DFT results

[a device simulation on DFT inputs] monoclinic In6S7 (hexaindium heptasulfide) (#11), wavelength: 850, thickness: 600, diameter: 5, bias: 1.2, gap: HSE06, bands: hse06, electron mobility: 2300, hole mobility: 1200 (remark: with an input set by hand): μn (photodiode) = 2300.0 cm² V⁻¹ s⁻¹, hole mobility in the photodiode = 1200.0 cm² V⁻¹ s⁻¹
[r2SCAN+rVV10] tetragonal barium iridium silicide (BaIrSi) (#129), (001) face: vacuum work function = 2.5 eV
[r2SCAN] ZnSnAsP (I212121), (001) surface: specific surface energy = 0.7 J/m²
[HSE06] monoclinic thallium tantalum chloride (TlTaCl6) (#15): HSE06 conduction-band complexity factor = 1.1, HSE06 electron effective mass along the lightest direction = 0.892 m0, HSE06 electron effective mass along the heaviest direction = 4.17 m0, smallest HSE06 direct gap between the first and second conduction bands near the band edge = 0.13 eV, assured n-type complexity factor calculated with the HSE06 hybrid functional = 1.1, assured DOS mass md* for electrons from HSE06 = 1.82 m0